{"compound": "RbSn2Sb3O12", "space_group": "R-3", "method": "MS2", "hole mass (harmonic mean over directions) [m_e]": 6.237}
{"compound": "InGaAlP3", "space_group": "Imm2", "method": "GGA-PBE", "hole mass (harmonic mean over directions) [m_e]": 0.229, "energy relative to the P3m1 (form 1) structure [meV/atom]": -12.02}
{"compound": "ScInSi2O7", "space_group": "C2", "system": "-1% biaxial strain in the (010) plane", "method": "r2SCAN+rVV10", "hole mass (harmonic mean over directions) [m_e]": 2.274}
{"compound": "TaVO5", "space_group": "P2/m", "system": "at 15 GPa", "method": "GGA-PBEsol", "hole mass (harmonic mean over directions) [m_e]": 2.051}
{"compound": "SnZnO2", "space_group": "P4mm", "method": "rev-vdW-DF2", "remark": "doubtful", "hole mass (harmonic mean over directions) [m_e]": 0.864}
{"compound": "SrTi2GeO6", "space_group": "P4/mmm", "method": "r²SCAN", "remark": "doubtful", "hole mass (harmonic mean over directions) [m_e]": 1.295}
{"compound": "Mo2S3Se", "system": "sheet, +1.5% uniaxial strain along a shortest lattice vector, other dimensions held", "method": "GFN1-xTB (tight binding)", "hole mass (harmonic mean over directions) [m_e]": 1.238, "energy relative to the unstrained cell [meV/atom]": 1.770, "uniaxial stress, positive in tension [N/m]": 1.178}
{"compound": "Ca5CdO6", "space_group": "Cm", "method": "GGA-PBEsol", "remark": "doubtful", "hole mass (harmonic mean over directions) [m_e]": 2.012}
{"compound": "Mg2InAl3O8", "space_group": "R-3m", "method": "GGA-PBE", "remark": "doubtful", "hole mass (harmonic mean over directions) [m_e]": 1.797}
{"compound": "Ti3ZrO8", "space_group": "P-4m2", "system": "on the lattice of Hf3ZrO8", "method": "GGA-PBEsol", "hole mass (harmonic mean over directions) [m_e]": 1.484}
{"compound": "AlGaB2N4", "space_group": "Amm2", "method": "PW91", "hole mass (harmonic mean over directions) [m_e]": 0.641}
{"compound": "KLiNb2O6", "space_group": "C2", "method": "GGA-PBEsol", "remark": "doubtful", "hole mass (harmonic mean over directions) [m_e]": 1.713}
{"compound": "LiBiO2", "space_group": "R-3m", "method": "WC", "hole mass (harmonic mean over directions) [m_e]": 1.124}
{"compound": "ScInN2", "space_group": "R-3m", "method": "AM05", "hole mass (harmonic mean over directions) [m_e]": 0.406}
{"compound": "cubic NaTaO3", "space_group": "Pm-3m", "system": "at 16 GPa", "method": "LDA+SOC", "remark": "doubtful", "hole mass (harmonic mean over directions) [m_e]": 1.534}
{"compound": "Y2InGaO6", "space_group": "P-6m2", "method": "GGA-PBE", "hole mass (harmonic mean over directions) [m_e]": 1.211}